1. V4Ni (space group C2/m): r2SCAN mean Ni-site bond distance (CN = 14) 2.708 Å